Calculated properties

Formula	System	Theory	Remark	Result
*RhCl(CO)₂ → *Rh(CO)₂ + *Cl on Rh(111) predosed with oxygen to 6.0 atoms nm⁻²	slab cell with a surface area of 1.01 nm²	rev-vdW-DF2	this method missed its lab check on clean surfaces' barriers; the barrier may be too high, as the path starts above the reactants' lowest state; the layer rearranges into a higher form than its reference, and a lower one may exist	activation energy from the adsorbed reactant 0.67 eV; apparent activation energy relative to the gas-phase reactant -1.83 eV; change in transition-state energy from the clean surface, with both energies relative to the gas 1.51 eV
acetic acid adsorbed on hydroxylated monoclinic HfO2(-111), with 2.3 terminal OH and 2.3 bridging OH per nm²	coverage 0.76 per nm², reacted: split into C2H3O2 (on Hf) and H (on O), 1 O-H bond opened	ωB97M-V//r²SCAN+rVV10	not checked against measurements; other products may be lower	reactive adsorption energy relative to the gas-phase molecule (negative = exothermic) -2.57 eV
product complex of the gas-phase ligand exchange Pt(MeCp)(CH3)3 + AlH3 → PtH(CH3)3 + AlH2(MeCp)	singlet state	ωB97X-D3(BJ)	-	Al–C distance (bond formed in the reaction) 2.04 Å; Al-C MBO (bond formed on reaction) 0.99
F-covered Mo(100) at a coverage of 7.6 F atoms/nm², starting from the clean surface	reaction F(g) → F(surface), 0.79 nm² slab cell	rev-vdW-DF2//r²SCAN+rVV10	r2SCAN+rVV10 missed its lab check; r2SCAN+rVV10's magnetism here may be an artefact	average reaction energy from zero to this coverage -5.51 eV